Calculated properties

compound, symmetry, case, theory, computed gap between the highest occupied and lowest unoccupied levels [eV]
MgHg2Te3, P3m1, "neutral Mg vacancy (site 1 of 2), 48-atom cell", PBEsol, 0.000
Ga7P3Sb4, Cm, "B substituting for Ga (site 1 of 7), 1 in 21", HSE06, 0.123